{"compound": "bare TiN(100)", "system": "H2 adsorbed on a full inhibitor layer of N,N-dimethylaniline (bound by PhNMe2 → C8H10N* + ½ H2; 2.2 per nm²), 1.78 nm² cell", "method": "r2SCAN+rVV10", "remark": "this method missed its lab check on layers' densities and losses", "molecular adsorption energy (negative if bound) [eV]": -0.08}